DFT results

Task: estimate the optB86b-vdW result for VMoPt4 (Pmmm) (at the lattice parameters of NbMoPt4).
Answer: DOS within ~0.2 eV of EF 0.712 states/eV per atom

Q: What does SCAN give for TiNbAl4 (F-43m)?
A: The calculated VBM–CBM gap is 0.00 eV.

Task: estimate the LDA result for ordered Zr0.25Ti0.75S2 (R-3m).
Answer: average volume per atom 18.9 Å^3/atom

Q: What does r2SCAN give for CdHgZn2Te4 (Cm) ([100] axis strained uniaxially by +1%) (remark: without LO-TO splitting)?
A: The highest Γ-point phonon frequency is 172 cm-1.

Q: What does r2SCAN+D3(BJ) give for CsRbAu2H6 (I-4m2)?
A: The average volume per atom is 16.9 Å^3/atom.

Task: estimate the PBEsol result for ScSbNi2O6 (R3) (-0.5% biaxial strain in the (11-20) plane) (remark: not the ground state).
Answer: average volume per atom 10.7 Å^3/atom

Q: What does r2SCAN give for A15 V3Pt (+1.5% uniaxial deformation along [110], cell otherwise fixed)?
A: The average nearest-neighbor distance ⟨dNN⟩ is 2.470 Å, the min. V–1NN distance is 2.392 Å and the first-shell V bond distance (max.) is 2.967 Å.

Q: What does r2SCAN+SOC give for FrLuSe2 (R-3m) (-0.8% equibiaxial strain in (10-10))?
A: The average volume per atom is 31.7 Å^3/atom.

Task: estimate the PET-MAD-S 1.6+D3(BJ) (machine-learned potential) result for KIrS2 (R-3m).
Answer: G_VRH 41.04 GPa, Young's modulus (Voigt–Reuss–Hill average) 103.4 GPa, single-crystal elastic constant C11 171.8 GPa, single-crystal elastic constant C12 52.19 GPa, single-crystal elastic constant C13 45.98 GPa and single-crystal elastic constant C33 73.22 GPa

Task: estimate the HSE06 result for ordered Ge0.6Si0.4 (R-3m).
Answer: average volume per atom 21.7 Å^3/atom

Task: estimate the r2SCAN+D3(BJ) result for 3R-MoSe2 (R3m) (-3% uniaxial strain along [11-20]).
Answer: minimum optical phonon frequency ω_min at the Γ point (imaginary modes negative) 171.0 cm-1

Q: What does PBEsol give for LaRhBiO6 (P312) (remark: without LO-TO splitting)?
A: The highest Γ-point phonon frequency is 640 cm-1.

Task: estimate the Stillinger-Weber (force field) result for Zn5Se3STe (Cm) (+2% equibiaxial strain in (001)).
Answer: average volume per atom 23.8 Å^3/atom

Task: estimate the PBEsol result for FeNi4 (Immm).
Answer: bulk modulus 224 GPa

Q: What does LDA (VWN) give for Al4N3P (P-43m)?
A: The calculated VBM–CBM gap is 0.00 eV.

Task: estimate the r2SCAN result for Pd5Al (P4/mmm).
Answer: formation energy from the elements -0.40 eV per atom

Q: What does PET-OMat-S (machine-learned potential) give for TiTaNb (P3m1)?
A: The formation energy from the elements is 0.02 eV per atom.

Task: estimate the PET-OMat-S (machine-learned potential) result for CoV (Pm-3m).
Answer: average volume per atom 12.2 Å^3/atom

Task: estimate the SevenNet-0 (machine-learned potential) result for ZnAlBS4 (I-4).
Answer: single-crystal elastic constant C44 35.47 GPa, Poisson's ratio from the Hill-averaged bulk and shear moduli 0.301, longitudinal sound speed in the polycrystalline material 5.619 km s⁻¹, transverse elastic wave velocity in the polycrystal 2.996 km s⁻¹ and ΘD (elastic) 371.9 K

Q: What does rVV10 give for hexagonal Sb2Te (P-3m1) (-1.6% uniaxial strain along [1-100])?
A: The calculated VBM–CBM gap is 0.00 eV.

Task: estimate the r2SCAN result for SrCu2O2 (I41/amd) (+0.5% biaxial strain in the (001) plane).
Answer: strain energy 0.112 meV per atom and average in-plane normal stress (+ tensile, − compressive) 0.454 GPa

Task: estimate the r2SCAN+rVV10+SOC result for Na2PbGeSe4 (Cm) (+2.25% biaxial strain in the (010) plane).
Answer: average volume per atom 25.2 Å^3/atom

Task: estimate the r2SCAN result for La3In2Ga (P-3m1) ([11-20] axis strained uniaxially by -1.5%) (remark: without LO-TO splitting).
Answer: highest Γ-point phonon frequency 142 cm-1

Q: What does EAM (force field) give for Zr2TiAu (P4/mmm) (+1.6% equibiaxial strain in (100)) (remark: without LO-TO splitting)?
A: The highest Γ-point phonon frequency is 224 cm-1.